Simulation summary

## α-PbO2-type TiO2 with 1 Zn and 2 Sb both substituting for Ti per 16 formula units, lowest-energy configuration found, zero stress
HSE06 on r2SCAN+rVV10 geometries results
remark: the same calculation in r2SCAN+rVV10 missed its lab check; the rutile cell can't hold a distortion that may lower it; these methods wrongly put other TiO2 phases below rutile; the α-PbO2-type cell's phonons weren't tested
total energy referenced to the rutile polymorph: 1.0 meV per formula unit